Simulation summary

1. Y3RhNi (P2_1/m), (010) surface, 11.8 Å film: r2SCAN surface energy per unit area 1.22 J/m^2
2. ZnSnO3 (Pnc2), (010) surface, 15.6 Å film: MACE-MPA-0+D3(BJ) (machine-learned potential) surface energy per unit area 1.47 J/m^2
3. Y6In2C (Fm-3m), (111) surface, 22.4 Å film: optB88-vdW (remark: doubtful: it includes the strain energy of another functional's geometry) surface energy per unit area 1.09 J/m^2
4. CaAgCuSi2 (I-4m2), (100) surface, 8.2 Å film: SCAN+rVV10 (remark: doubtful: it includes the strain energy of another functional's geometry) surface energy per unit area 1.31 J/m^2
5. Pt5Cu4 (I4/mmm), (100) surface, 8.1 Å film: r²SCAN+SOC (remark: doubtful: it includes the strain energy of another functional's geometry) surface energy per unit area 1.85 J/m^2
6. Ti8Si (I4/mmm), (100) surface, 4.3 Å film: HSE06 (remark: doubtful: it includes the strain energy of another functional's geometry) surface energy per unit area 2.12 J/m^2
7. Y3Zn2Al3 (Cmcm), (010) surface, 10.5 Å film: PBEsol surface energy per unit area 1.08 J/m^2
8. K3WS4 (I-43m), (001) surface, 19.0 Å film: WC (remark: doubtful: it includes the strain energy of another functional's geometry) surface energy per unit area 0.24 J/m^2
9. Hf4RuZn3 (P4/mmm), (110) surface, 6.9 Å film: HSE06 (remark: doubtful: it includes the strain energy of another functional's geometry) surface energy per unit area 1.96 J/m^2
10. Nb3Ru4Cu (I4/mmm), (100) surface, 6.6 Å film: HSE06 (remark: doubtful: it includes the strain energy of another functional's geometry) surface energy per unit area 2.78 J/m^2
11. CeAgAs2 (P4/nmm), (100) surface, 6.1 Å film: PBEsol+SOC surface energy per unit area 1.35 J/m^2
12. M-type GdTaO4 (C2/c), (110) surface, 4.8 Å film: r2SCAN surface energy per unit area 1.19 J/m^2